Crystal  Space group  Case  Functional  Result
SnGe₈C  Cm  -  optPBE-vdW  density of states within about 0.4 eV of the Fermi energy 0.124 states/eV per atom
Sn₅GeSe₆  C2/m  (010) facet, 12.5-Å-thick slab  DFT (PBEsol)  surface formation energy 0.3 J m-2